DFT results

Q: What does HISS give for Co4NiSi5 in P4/m?
A: The net moment is 0.29 μB/atom.

Task: estimate the r2SCAN+rVV10 result for Sn$_2$MnSe$_3$S$_3$ in Cm (+1.5% (001) biaxial strain).
Answer: net moment 0.33 μB/atom

Task: estimate the LDA result for MnGa$_4$ in Im$\bar{3}$m (remark: not the ground state).
Answer: net moment 0.08 μB/atom

Task: estimate the N12 result for Nd$_2$CuO$_4$ in I4/mmm.
Answer: net moment 0.82 μB/atom